DFT results

Compound	Symmetry	Case	Method	⟨d(C–O)⟩ over 2 O neighbors of the defect C [Å]	Total magnetic moment (spin contribution) [Bohr magnetons]
ordered Hf0.5Zr0.5O2	Pc	defect pair of carbon at the oxygen position and yttrium at the hafnium position, orthorhombic (polar), (001) planes occupied alternately by Hf and Zr, defect charge +1, O site with CN = 3, C1 local symmetry	DFT-r2SCAN	1.501	0